Calculated properties

According to DFT (r2SCAN), Pd₄In₃ (R3̄) (uniaxially strained by +1.5% along [11̄00]) has a volume per atom of 17 A^3/atom.
At the hybrid DFT (HSE06) level, Au₄Zn₄Ge (I4/mmm) shows a volume per atom of 16 A^3/atom.